At the PBE level, bismuth tin telluride (BiSn$_{2}$Te$_{2}$) (R3m) (compare: mixture) shows a volume in PBE of 32.45 Å³ per atom and a formation energy in PBE of -0.081 eV per atom. According to HSE06, GaGe$_{2}$P (R3m) has a volume of 21.7 Å³/atom. According to r²SCAN+rVV10, rubidium yttrium selenide (RbYSe$_{4}$) (P4/nbm) has a density of 4.90 g/cm³, an energy above competing phases of -7 meV/atom and a cohesive energy of 4.03 eV/atom. At the r2SCAN level, scandium tungsten carbide (ScWC$_{2}$) (R-3m) shows a net moment of 0.00 μB/atom.